Calculated properties

compound; symmetry; case; functional; result
As2CsW2; I4/mmm; -; DFT-r2SCAN; calculated band gap 0.00 eV
CaGe3Ni; I4mm; (0 0 1) face, spin-restricted; r2SCAN+rVV10; surface energy 1.28 J/m²
Ba3PN; Pnma; -; r2SCAN+rVV10; "density 5.29 g/cm³; energy above competing phases 14 meV/atom; cohesive energy 3.98 eV/atom"
CeCoFeGe2; I-4m2; -; DFT-r2SCAN; energy of formation -0.45 eV per atom